Calculations on Cu on Mg's site in MgTe in F-43m with r²SCAN+rVV10, against HSE06's band edges yield a defect's donor level, below the conduction-band bottom of 3.03 eV, a defect's acceptor level, above the valence-band top of 1.04 eV and a defect's deepest level, from the nearer band edge of 1.04 eV.